First-principles data

ωB97M-V/SMD//B3LYP-D4 run on the aqueous cleavage of the Si-O bond of Si(OH)2-O in the ring Si(OH)2O(SiH2O)4 (a cluster model of SiO2) by F⁻, 3 further explicit waters, etchant at 1 mol/L, associative path (remark: this method missed its lab check) finished: Gibbs energy of the reactant complex relative to the separated reactants (25 °C) = 10.3 kJ/mol, Gibbs energy of the first transition state relative to the separated reactants (Si-F forms, 25 °C) = 17.9 kJ/mol, Gibbs energy of the intermediate relative to the separated reactants (adduct, 25 °C) = 11.8 kJ/mol, Gibbs energy of the second transition state relative to the separated reactants (Si-O breaks, 25 °C) = 54.1 kJ/mol, Gibbs energy of the product complex relative to the separated reactants (25 °C) = 26.3 kJ/mol
ωB97M-V/C-PCM//B3LYP-D4 run on aqueous etch step in which HF breaks the Si-N bond of Si(NH2)2-NH in silicon nitride modeled as the ring cluster Si(NH2)2NH(SiH2NH)2, plus 3 explicit H2O, etchant conc. 1 M, proceeding associatively (remark: this method missed its lab check) finished: Gibbs energy of the reactant complex relative to the separated reactants (25 °C) = 6.4 kJ/mol, Gibbs energy of the first transition state relative to the separated reactants (Si-F forms, 25 °C) = 26.4 kJ/mol, Gibbs energy of the first intermediate relative to the separated reactants (adduct, 25 °C) = -21.0 kJ/mol, Gibbs energy of the second intermediate relative to the separated reactants (adduct, 25 °C) = 23.1 kJ/mol, Gibbs energy of the third transition state relative to the separated reactants (H transfer, 25 °C) = 22.8 kJ/mol, Gibbs energy of the third intermediate relative to the separated reactants (adduct, 25 °C) = -0.7 kJ/mol
r2SCAN-D4/SMD//B3LYP-D4 run on the aqueous cleavage of the Si-Cl bond of Si(OH)3-Cl by HF2⁻, 3 further explicit waters, etchant at 1 mol/L, associative path (remark: this method missed its lab check) finished: Gibbs energy of the reactant complex relative to the separated reactants (25 °C) = -3.9 kJ/mol, Gibbs energy of the first transition state relative to the separated reactants (Si-F forms and H transfer, 25 °C) = 24.1 kJ/mol, Gibbs energy of the intermediate relative to the separated reactants (adduct, 25 °C) = -8.6 kJ/mol, Gibbs energy of the second transition state relative to the separated reactants (Si-Cl breaks, 25 °C) = -4.8 kJ/mol, Gibbs energy of the product complex relative to the separated reactants (25 °C) = -74.8 kJ/mol
DLPNO-CCSD(T)/CBS//B3LYP-D4 plus ωB97M-V/SMD solvation run on aqueous cleavage of the B-O bond of [BF3-OH]⁻ by HF with H3O⁺, adduct-free direct pathway, 1 M etchant as a preformed complex, 3 added explicit waters (remark: this method missed its lab check) finished: Gibbs energy of the reactant complex relative to the separated reactants (25 °C) = 2.5 kJ/mol, Gibbs energy of the transition state relative to the separated reactants (B-F forms, B-O breaks and H transfer, 25 °C) = 67.5 kJ/mol, Gibbs energy of the product complex relative to the separated reactants (25 °C) = -30.3 kJ/mol
PBE0-D3(BJ)/SMD//B3LYP-D4 run on cleavage of the Al–O bond by aqueous OH⁻ in the Al(OH)F(H2O)-OAl(OH)2(H2O) cluster model of Al2O3, hydrolytic pathway, 1 M etchant, 3 added explicit waters (remark: this method missed its lab check; includes the metal's uptake of water; the metal may hold too few waters; forms with a further bridge, which can be much lower, were left out) finished: Gibbs energy of the reactant complex relative to the separated reactants (25 °C) = -66.0 kJ/mol, Gibbs energy of the transition state relative to the separated reactants (Al-O breaks, 25 °C) = -33.2 kJ/mol, Gibbs energy of the product complex relative to the separated reactants (25 °C) = -55.1 kJ/mol
ωB97M-V/SMD//B3LYP-D4 run on the aqueous cleavage of the Ta-N bond of TaO(OH)2-NHTaO(OH)2 (a cluster model of the oxidised surface of a nitride of Ta) by HCl, 3 further explicit waters, etchant at 1 mol/L, its parts already together (remark: this method missed its lab check; includes the metal's uptake of water; the metal may hold too few waters; forms with a further bridge, which can be much lower, were left out) finished: Gibbs energy of the reactant complex relative to the separated reactants (25 °C) = -124.7 kJ/mol, Gibbs energy of the product complex relative to the separated reactants (25 °C) = -185.3 kJ/mol
r2SCAN-D4/SMD//B3LYP-D4 run on aqueous-phase scission of the aluminum–oxygen bond in Al(OH)F(H2O)-OAl(OH)2(H2O) (a molecular model for Al2O3) by HCl, reactants plus 3 explicit H2O, preformed etchant complex conc. 1 M, incoming group attaches to the metal first (remark: this method missed its lab check; includes the metal's uptake of water; the metal may hold too few waters; forms with a further bridge, which can be much lower, were left out) finished: Gibbs energy of the reactant complex relative to the separated reactants (25 °C) = -67.5 kJ/mol, Gibbs energy of the first transition state relative to the separated reactants (Al-Cl forms, 25 °C) = -23.3 kJ/mol, Gibbs energy of the intermediate relative to the separated reactants (with the bond whole and a new group other than water on the metal, 25 °C) = -52.3 kJ/mol, Gibbs energy of the second transition state relative to the separated reactants (Al-O breaks, 25 °C) = 3.9 kJ/mol, Gibbs energy of the product complex relative to the separated reactants (25 °C) = -34.7 kJ/mol
r2SCAN-D4/SMD//B3LYP-D4 run on the aqueous cleavage of the Ge-Ge bond of Ge(GeH3)(OH)2-GeH3 (a cluster model of germanium) by NH2O⁻, 3 further explicit waters, etchant at 1 mol/L, associative path (remark: this method missed its lab check) finished: Gibbs energy of the reactant complex relative to the separated reactants (25 °C) = -10.0 kJ/mol, Gibbs energy of the first intermediate relative to the separated reactants (adduct, 25 °C) = 6.9 kJ/mol, Gibbs energy of the second transition state relative to the separated reactants (Ge-Ge breaks, 25 °C) = 51.9 kJ/mol, Gibbs energy of the second intermediate relative to the separated reactants (with the bond broken and a new group on the center, 25 °C) = 40.6 kJ/mol, Gibbs energy of the third transition state relative to the separated reactants (H transfer, 25 °C) = 56.3 kJ/mol, Gibbs energy of the product complex relative to the separated reactants (25 °C) = -2.3 kJ/mol